{"compound": "La6InTe5", "space_group": "C2/m", "method": "r2SCAN+rVV10", "In 5p electron count per atom (filled states)": 2.3, "mean energy of the filled indium 5p states measured from the Fermi level [eV]": -0.92, "Te 5s electron count per atom (filled states)": 1.6, "mean energy of the filled tellurium 5s states measured from the Fermi level [eV]": -12.12, "Te 5p electron count per atom (filled states)": 4.4, "mean energy of the filled tellurium 5p states measured from the Fermi level [eV]": -3.86}
{"compound": "lanthanum scandium sulfide (LaSc2S3)", "space_group": "P-3m1", "method": "r2SCAN meta-GGA", "La 5d electron count per atom (filled states)": 2.2, "La 4f electron count per atom (filled states)": 0.2, "mean energy of the filled lanthanum 4f states measured from the Fermi level [eV]": -2.38, "Sc 3d electron count per atom (filled states)": 1.9, "mean energy of the filled scandium 3d states measured from the Fermi level [eV]": -3.64, "S 3p electron count per atom (filled states)": 4.7}
{"compound": "CaAu11Ga intermetallic", "space_group": "C2/m", "method": "r2SCAN meta-GGA", "Au 5d electron count per atom (filled states)": 9.8, "mean energy of the filled gold 5d states measured from the Fermi level [eV]": -4.47, "Ga 4s electron count per atom (filled states)": 1.4, "mean energy of the filled gallium 4s states measured from the Fermi level [eV]": -7.25, "Ga 4p electron count per atom (filled states)": 2.6, "mean energy of the filled gallium 4p states measured from the Fermi level [eV]": -4.36}
{"compound": "Br6SbSnTl", "space_group": "P4_2nm", "method": "r2SCAN+rVV10", "Sb 5s electron count per atom (filled states)": 2.0, "VBM-referenced center of mass of the occupied Sb 5s partial DOS [eV]": -8.45, "Sb 5p electron count per atom (filled states)": 2.1, "Br 4p electron count per atom (filled states)": 5.3, "VBM-referenced center of mass of the occupied Br 4p partial DOS [eV]": -2.70}
{"compound": "F8Fe5O2", "space_group": "P2_1/c", "method": "r2SCAN+U", "Fe 3d electron count per atom (filled states)": 5.9, "VBM-referenced center of mass of the occupied Fe 3d partial DOS [eV]": -4.71, "O 2p electron count per atom (filled states)": 5.2, "VBM-referenced center of mass of the occupied O 2p partial DOS [eV]": -3.51, "F 2p electron count per atom (filled states)": 5.7, "VBM-referenced center of mass of the occupied F 2p partial DOS [eV]": -5.61}
{"compound": "barium iridium tin boride (Ba2Ir2Sn2B)", "space_group": "C2/m", "method": "r2SCAN meta-GGA", "Sn 5p electron count per atom (filled states)": 3.1, "mean energy of the filled tin 5p states measured from the Fermi level [eV]": -2.56, "B 2p electron count per atom (filled states)": 2.5, "mean energy of the filled boron 2p states measured from the Fermi level [eV]": -3.33}
{"compound": "scandium phosphide (Sc6P5)", "space_group": "C2/m", "method": "r2SCAN meta-GGA", "Sc 3d electron count per atom (filled states)": 1.8, "mean energy of the filled scandium 3d states measured from the Fermi level [eV]": -2.55, "P 3p electron count per atom (filled states)": 4.1, "mean energy of the filled phosphorus 3p states measured from the Fermi level [eV]": -3.07}
{"compound": "platinum zirconium silicide (Pt2ZrSi)", "space_group": "Cmcm", "method": "r2SCAN meta-GGA", "Pt 5d electron count per atom (filled states)": 8.9, "mean energy of the filled platinum 5d states measured from the Fermi level [eV]": -4.43, "Zr 4d electron count per atom (filled states)": 3.0, "mean energy of the filled zirconium 4d states measured from the Fermi level [eV]": -3.18, "Si 3p electron count per atom (filled states)": 3.0, "mean energy of the filled silicon 3p states measured from the Fermi level [eV]": -4.95}
{"compound": "ScPd4Ga intermetallic", "space_group": "C2/m", "method": "r2SCAN meta-GGA", "Ga 4p electron count per atom (filled states)": 2.2, "mean energy of the filled gallium 4p states measured from the Fermi level [eV]": -3.66}
{"compound": "cesium palladium uranium telluride (Cs2Pd2UTe4)", "space_group": "C2/m", "method": "r2SCAN+rVV10", "Cs 5p electron count per atom (filled states)": 6.0, "mean energy of the filled cesium 5p states measured from the Fermi level [eV]": -9.37, "Pd 4d electron count per atom (filled states)": 9.4, "mean energy of the filled palladium 4d states measured from the Fermi level [eV]": -2.61, "U 6d electron count per atom (filled states)": 2.7, "U 5f electron count per atom (filled states)": 2.9}
{"compound": "La6RuSb2", "space_group": "P-62m", "method": "r2SCAN+rVV10", "Sb 5s electron count per atom (filled states)": 1.5, "mean energy of the filled antimony 5s states measured from the Fermi level [eV]": -9.25, "Sb 5p electron count per atom (filled states)": 3.6, "mean energy of the filled antimony 5p states measured from the Fermi level [eV]": -2.57}
{"compound": "La3Au8Ga3 intermetallic", "space_group": "C2/m", "method": "r2SCAN meta-GGA", "Ga 4s electron count per atom (filled states)": 1.3, "mean energy of the filled gallium 4s states measured from the Fermi level [eV]": -6.67, "Ga 4p electron count per atom (filled states)": 2.4, "mean energy of the filled gallium 4p states measured from the Fermi level [eV]": -3.20}
{"compound": "Sc4ZrNi2Bi", "space_group": "I4/mcm", "method": "r2SCAN meta-GGA", "Sc 3d electron count per atom (filled states)": 1.8, "mean energy of the filled scandium 3d states measured from the Fermi level [eV]": -1.58, "Zr 4d electron count per atom (filled states)": 3.3, "mean energy of the filled zirconium 4d states measured from the Fermi level [eV]": -1.90, "Ni 3d electron count per atom (filled states)": 8.8, "mean energy of the filled nickel 3d states measured from the Fermi level [eV]": -2.28}
{"compound": "SrV7O12", "space_group": "C2/m", "method": "r2SCAN+U", "V 3d electron count per atom (filled states)": 3.1, "mean energy of the filled vanadium 3d states measured from the Fermi level [eV]": -2.97, "O 2p electron count per atom (filled states)": 5.0, "mean energy of the filled oxygen 2p states measured from the Fermi level [eV]": -4.65}
{"compound": "cesium thallium neptunium chloride (CsTl2NpCl6)", "space_group": "P2_1/c", "method": "r2SCAN+U", "Cs 5p electron count per atom (filled states)": 6.0, "VBM-referenced center of mass of the occupied Cs 5p partial DOS [eV]": -8.16, "Tl 6s electron count per atom (filled states)": 1.9, "VBM-referenced center of mass of the occupied Tl 6s partial DOS [eV]": -4.44, "Tl 6p electron count per atom (filled states)": 0.7, "Np 6d electron count per atom (filled states)": 1.6}
{"compound": "Sc5RuRh4 intermetallic", "space_group": "P4/mmm", "method": "r2SCAN meta-GGA", "Sc 3d electron count per atom (filled states)": 1.8, "mean energy of the filled scandium 3d states measured from the Fermi level [eV]": -2.37, "Ru 4d electron count per atom (filled states)": 7.6, "mean energy of the filled ruthenium 4d states measured from the Fermi level [eV]": -1.88, "Rh 4d electron count per atom (filled states)": 8.4, "mean energy of the filled rhodium 4d states measured from the Fermi level [eV]": -2.71}